Calculated properties

r2SCAN meta-GGA run on amorphous InGaZnO4 (a-InGaZnO4), In atom (neighbours O at 2.04, 2.11 and 2.12 Å; H at 1.71 Å; nearest metal In at 3.23 Å; 1.71 Å from the defect) at an O vacancy holding one H (charge -1; as H on metal; the missing O was bonded to 3 In and 1 Zn; nearest metals Zn at 1.6 Å, In at 1.9 Å, In at 2.4 Å, In at 2.4 Å and Ga at 3.5 Å) (remark: such values missed their lab check, which had only other elements; a learned potential made the glass; metals trap two of the electrons, and in HSE06 such forms are almost never as stable as charge +1) finished: C_Q(¹¹⁵In) = -405 MHz, EFG tensor asymmetry = 0.63